Computed values

| crystal | space group | case | functional | remark | result |
|---|---|---|---|---|---|
| ordered CuIn0.5Ga0.5O2(10-10) slab | #164 | 13.6 Å film | rSCAN | doubtful: it includes the strain energy of another functional's geometry | surface energy 0.7 J/m2 |
| CuAu-ordered GaAs0.5P0.5 | - | - | MACE-MPA-0 (machine-learned potential) | - | shear modulus (Hill average) 41.65 GPa; Young's modulus (Hill average) 105.7 GPa; energy of mixing from GaAs and GaP in the F-43m structure 4.710 meV/atom; Poisson's ratio (Hill average) 0.269; longitudinal speed of sound in a polycrystal 5.357 km/s; transverse speed of sound in a polycrystal 3.013 km/s |
| B2 MnNi(110) slab | #221 | 6.1 Å film | vdW-DF2 | - | work function 4.4 eV |
| ordered In0.75Al0.25P(010) slab | #8 | 8.3 Å film | PBE | - | mean distance to the nearest neighbour 2.458 Å; distance between the film's outermost nuclei 6.889 Å; shortest distance between two atoms 2.343 Å |